Calculated properties

[r²SCAN+rVV10] SiF2 on a (2×2)-O overlayer at fcc hollows on Ir(111), θ_O = 1/4 ML, molecularly adsorbed at 0.98 per nm² (remark: a bond of the surface opens): closest bonding distance of adsorbate Si to surface Ir = 2.36 Å, closest bonding distance of adsorbate Si to surface O = 1.63 Å, largest change in Si-F bond length on adsorption = -0.018 Å
[rev-vdW-DF2] SiF2CH3 adsorbed on Si-terminated IrSi(011) (axes b < a < c) (remark: some starts fell apart, so it may be short-lived): shortest interfacial Si–Ir bond, adsorbate Si to surface Ir = 2.30 Å, nearest-neighbour distance from adsorbate Si to surface Si = 2.78 Å, shortest interfacial F–Si bond, adsorbate F to surface Si = 1.89 Å, C-H bond length of the adsorbed species = 1.10 Å, C-Si bond length of the adsorbed species = 1.86 Å, longest Si-F bond length in the adsorbate = 1.82 Å